First-principles data

compound  space group  system  theory  result
ordered Cd0.5Hg0.5Se0.5Te0.5  P3m1  -2% biaxial strain in the (0001) plane  r²SCAN  unit cell dimension a 4.415 angstrom; length of lattice vector c 7.483 angstrom; D_calc 6.831 g cm⁻³; mean distance to the closest neighbouring atom 2.693 angstrom; shortest center-to-vertex distance in the Hg coordination polyhedron 2.702 angstrom; maximum first-shell bond length around mercury 2.822 angstrom
In1 Mg8 Ni3  P-3c1  -  GGA-PBE  unit cell dimension a 7.765 angstrom; length of lattice vector c 8.427 angstrom